When an adatom of Al on free-standing monolayer GaTe is calculated with rev-vdW-DF2 (remark: the same atoms are lower as another defect; such values missed their lab check), the (0/+) charge transition level above the VBM is 1.04 eV, the (0/+) charge transition level below the CBM is 0.42 eV and the vacuum-referenced (+1/0) charge transition level is -4.46 eV.
When the elementary step H$_{2}$O* ⟶ OH* + H* on a Ru(10$\bar{1}$5) surface precovered with 2,4-dimethylpentadienyl (C7H11) at 1.2 nm⁻² (1.69 nm² cell, dmpd: 2,4-dimethylpentadienyl) is calculated with r2SCAN+rVV10//rev-vdW-DF2 (remark: not checked against measurements), the energy change of the surface reaction, each species adsorbed on its own is -0.82 eV.
When an O atom (bonded to 3 In and 1 Ga; 2.71 Å from the defect) at an O vacancy with one H 6.8 Å away (charge +1; as H on metal; the missing O was bonded to 2 In, 1 Ga and 1 Zn; the metals nearest to the vacant site are Zn at 1.9 Å, In at 1.9 Å, Ga at 2.3 Å, In at 2.5 Å and In at 3.4 Å) in amorphous 3:2:1 indium-gallium-zinc oxide is calculated with r²SCAN (remark: such values missed their lab check; a learned potential made the glass; includes a lasting rearrangement of the glass), the C_Q(¹⁷O) is -1.58 MHz and the EFG tensor asymmetry is 0.77.
We ran DD-RSH-CAM on interstitial Mn in Al7BN8 [Cm] (an ordered alloy) (remark: a lower state may be missing; this method missed its lab check on levels) and found that its ZPL energy for hole capture by the +1 charge state is 3.24 eV, its reorganisation energy λ for hole capture by a centre of charge +1 is 2.15 eV, its average vibrational quantum for hole capture by a center of charge +1 is 74 meV, its classical hole capture barrier (q = +1) is 0.14 eV, its vertical emission energy for radiative hole capture by the +1 state is 1.09 eV and its PL band width W(300 K) for hole capture by the +1 state is 0.99 eV.
When the Si-H bond cleavage of cluster SiH(GeH$_{3}$)$_{2}$-H (SiGe model) by HF$_{2}$⁻(aq) with NH$_{4}$⁺(aq) (3 extra explicit H2O, [preassociated etchant] = 1 M, associative mechanism) is calculated with r2SCAN-D4/SMD//B3LYP-D4 (remark: this method missed its lab check; the change with temperature is unreliable), the log10 k (Eyring, per bond, k in s⁻¹, 80 °C, 1 M preassociated etchant) is 0.7.
When an O atom (bonded to 2 Ga and 1 Zn; 3.08 Å from the defect) at an O vacancy holding two H (charge +2; as one H on metal and a hydroxyl; the missing O was bonded to 2 Ga and 2 Zn; nearest metals Zn at 1.5 Å, Ga at 1.9 Å, Zn at 2.2 Å, Ga at 2.3 Å and Ga at 3.3 Å) in amorphous 1:3:2 indium-gallium-zinc oxide is calculated with LAK on r2SCAN geometries (remark: such values missed their lab check; a learned potential made the glass), the C_Q(¹⁷O) is 4.71 MHz.
We ran PBEsol ΔSCF on r2SCAN geometries on the F$_\text{O}$–Y$_\text{Hf}$ center in HZO (HfZrO$_{4}$) [Pc] (polar orthorhombic phase, Hf and Zr in alternate (001) planes, charge 0, on the O site with 2 Hf at 2.04 to 2.13 Å and 1 Zr at 2.17 Å, atom: F with 1 Y at 2.20 Å, 1 Hf at 2.22 Å, 1 Zr at 2.22 Å and 6 O at 2.41 to 2.77 Å, part of the defect) (remark: such values missed their lab check, which had only other elements) and found that its ΔE$_{B}$(F 1s) relative to F_O (q = +1) is -0.15 eV.
When the reaction Si-C + HBr → Si-Br + H-C of one molecule with one Si-C bond in organosilicate glass (SiCOH) with CH2 as a quarter of its bridges (modelled as Si32C16O48H32) (at one 1.87 Å bond picked for a low product, with the attacked Si bonded to 2 O and 2 C, and the leaving C to 2 H and 2 Si at angles of 103°, 114° and 116° to the bond) is calculated with r2SCAN on r2SCAN+rVV10 geometries (remark: not checked against measurements; the glass is a bond-switching model), the energy of the pre-reaction complex relative to the gas-phase molecule and the bare glass is -0.12 eV.
When the Mg$_\text{Zr}$–Si$_\text{Zr}$ center in baddeleyite (zirconia) (charge -2, C1 symmetry, local vibrational mode: the 2nd highest of 3, mainly a stretch of O-Si) is calculated with r²SCAN (remark: its lab check passed, but had no case like this; the structure may be metastable in r2SCAN), the harmonic wavenumber is 903 cm⁻¹, the harmonic LVM frequency ω with ³⁰Si instead of ²⁸Si as the defect Si atom is 895 cm⁻¹ and the harmonic LVM frequency with one ¹⁶O located 1.64 Å from the defect Si replaced by ¹⁸O is 872 cm⁻¹.
When a Ga atom (bonded to 4 O; 3.93 Å from the defect) at an O vacancy holding one H (charge -1; as H on metal; the missing O was bonded to 1 In and 2 Ga; nearest metals In at 1.9 Å, Ga at 2.0 Å, Ga at 2.8 Å, Ga at 3.5 Å and Ga at 3.6 Å) in amorphous In-Ga mixed oxide with a molar In-to-Ga ratio of 1:5 is calculated with r²SCAN (remark: not checked against measurements; a learned potential made the glass; it may ionize in a larger cell; metals trap two of the electrons, and in HSE06 such forms are almost never as stable as charge +1; without the cell's charged background, about 0.2 eV higher per unit of positive charge; with the core hole its sign may differ), the initial-state contribution to the Ga 1s binding energy shift from the average over Ga atoms in the defect-free film is -0.20 eV and the initial-state Ga 1s core-level shift (CLS) from the same atom's binding energy in the pristine structure is -0.31 eV.
We ran r2SCAN+rVV10 on RuCp2 adsorbed on 4H-SiC(000-1), with one H on each top C atom (undissociated, 1.02 molecules/nm²) and found that its slab deformation energy is 0.00 eV, its adsorbate strain energy (distortion/interaction analysis) is 0.00 eV, its E$_{int}$ between the deformed adsorbate and surface is -0.46 eV and its nonlocal correlation contribution to the adsorption energy (dispersion) is -0.40 eV.
We ran r2SCAN-D4//ωB97X-D3(BJ) on the gas-phase ion-pair formation e⁻ + Sc(OH)(OiPr)2 → Sc(OH)(OiPr)⁺ + OiPr⁻ + e⁻ (remark: not checked against measurements) and found that its thermochemical onset at 0 K is 8.75 eV.